With PBEsol+D3(BJ), we obtain for Hg1 Li2 S2 Se2 Si1 (C2) a hole eff. mass (directional harmonic avg.) of 1.287 m₀. With PBEsol, we obtain for Cu1 Ir1 Ru1 Ta1 (Pmmm) a formation energy per atom of -0.28 eV atom⁻¹. With PBEsol, we obtain for Li2AgPSeS3 (Cm) a hole eff. mass (directional harmonic avg.) of 1.061 m₀, a shear modulus (VRH average) of 13.26 GPa, an isotropic Young's modulus in the Voigt–Reuss–Hill (VRH) scheme of 35.86 GPa, a highest phonon frequency at q = 0 for the cell used in the calculation of 520.8 1/cm, a formation energy referenced to the I-42m phases of Li2AgPS4 and Li2AgPSe4 of 1.573 meV/atom and a Poisson's ratio (Voigt–Reuss–Hill average) of 0.352. Calculations on Cd1 Pb2 S2 Se1 (P-3m1) with PET-OMat-S (machine-learned potential) (remark: without LO-TO splitting) yield an ω_max(Γ) of 222 1/cm. Calculations on SnHfO3 (R3m) with WC yield a calculated energy band gap of 2.64 eV. With r²SCAN+rVV10, we obtain for Hf1 Ir2 (Cmmm) a DOS within ~0.2 eV of EF of 0.551 states/eV per atom. Calculations on Au1 Ni5 Sn6 (R-3) (at 4 GPa) with r²SCAN+rVV10+SOC yield an average volume per atom of 17.1 Å3/atom. With r2SCAN, we obtain for Na2LiBi (P63/mmc) a calculated min. direct gap of 0.558 eV. Calculations on Co1 I1 O6 Sr1 (P312) with r2SCAN yield an average volume per atom of 13.2 Å3/atom. With HSE06, we obtain for ZrGa2 (P6/mmm) (+3% shear strain between [0001] and [11-20]) a calculated energy band gap of 0.00 eV. With MS-B86bl, we obtain for Mg1 Sc1 Y2 (P4/mmm) a DOS within ~0.2 eV of EF of 1.585 states/eV per atom and an average band velocity magnitude at EF of 1.683 10⁵ m/s. Calculations on Ag2 Cl6 Ti1 (R-3) with PET-MAD-S 1.6 (machine-learned potential) yield a shear modulus (VRH average) of 7.56 GPa, an isotropic Young's modulus in the Voigt–Reuss–Hill (VRH) scheme of 19.77 GPa, a stiffness matrix element C11 of 25.70 GPa, a stiffness matrix element C12 of 13.40 GPa, a stiffness matrix element C13 of 10.18 GPa and a stiffness matrix element C33 of 35.74 GPa. Calculations on Al1 C2 Ti1 (P4/mmm) (on the lattice of HfAlC2) with r2SCAN yield a ρλ figure of merit for basal-plane transport of 9.446 10⁻¹⁶ Ω m² and a c-axis resistivity–mean free path product of 7.182 10⁻¹⁶ Ω m². Calculations on CaNiCu2 (R3m) with PBEsol yield a compression modulus of 72 GPa. With HSE06, we obtain for As1 Ca1 Mg1 P1 Sr1 (Cmc21) a first-shell Sr bond distance (max.) of 3.748 Å. Calculations on Cd1 S2 Se3 Sn4 (R3m) with PBEsol yield an average volume per atom of 32.2 Å3/atom.